First-principles data

We ran r²SCAN on V_{Cr}[0] in UCrB₄ (Pbam) (Cr-rich limit) and found that its unrelaxed E$_{form}$ is 2.64 eV and its change in net magnetisation is 2.5 Bohr magnetons.
When a neutral W monovacancy (VW) in WCrLa$_{3}$O$_{6}$S$_{3}$ (P6$_{3}$/m) (W-rich) is calculated with r²SCAN, the unrelaxed E$_{form}$ is 17.48 eV and the change in net magnetisation is 0.2 Bohr magnetons.
When a neutral Ag monovacancy (VAg) in ZnAg$_{2}$SiS$_{4}$ (Pc) (2a site (0.23, 0.32, 0.75), Ag-rich conditions) is calculated with r²SCAN, the unrelaxed E$_{form}$ is 1.39 eV.
We ran r²SCAN on a neutral Hf monovacancy (VHf) in Al$_{3}$Hf$_{2}$ (Fdd2) (Hf-rich) and found that its unrelaxed E$_{form}$ is 3.72 eV.
When a neutral Mn monovacancy (VMn) in Cu2Sb-type FeMnAs (Mn-rich) is calculated with r²SCAN, the unrelaxed E$_{form}$ is 0.37 eV and the change in net magnetisation is -4.1 Bohr magnetons.
When a neutral Sr monovacancy (VSr) in Sn$_{2}$Au$_{2}$Sr (P4/nmm) (Sr-rich) is calculated with r²SCAN, the unrelaxed E$_{form}$ is 3.63 eV.
When a neutral Y monovacancy (VY) in WY$_{3}$B$_{7}$ (Cmcm) (Wyckoff 4c, x = 0, y = 0.24, z = 0.25, yttrium-rich) is calculated with r²SCAN, the unrelaxed E$_{form}$ is 5.08 eV.
We ran r²SCAN+rVV10 on a neutral Cl vacancy in RbSn2Cl5 (I4/mcm) (site 16l at 0.17 0.67 0.37, Cl-rich) and found that its unrelaxed E$_{form}$ is 3.51 eV and its change in net magnetisation is 1 Bohr magnetons.
We ran r²SCAN on a neutral Ta monovacancy (VTa) in Ta$_{7}$LuO$_{19}$ (P$\bar{6}$c2) (Wyck. 12l, x/a = 0.03, y/b = 0.33, z/c = 0.16, Ta-rich chemical potential limit) and found that its unrelaxed E$_{form}$ is 20.46 eV and its change in net magnetisation is 1 Bohr magnetons.
When a neutral Te monovacancy (VTe) in CrLaTeO$_{6}$ (P$\bar{3}$1c) (Te-rich) is calculated with r²SCAN+U, the unrelaxed E$_{form}$ is 12.77 eV and the change in net magnetisation is 2 Bohr magnetons.
When V_{Ge}[0] in NdCu₂Ge₂ (I4/mmm) (Ge-rich limit) is calculated with r²SCAN, the unrelaxed E$_{form}$ is 2.39 eV and the change in the non-4f part of the net moment is 0.0 Bohr magnetons.
When a neutral S monovacancy (VS) in tetragonal indium sulphide (Wyck. 16h, x/a = 0, y/b = 0.01, z/c = 0.75, S-rich chemical potentials) is calculated with r²SCAN, the unrelaxed E$_{form}$ is 3.18 eV and the change in net magnetisation is 0.0 Bohr magnetons.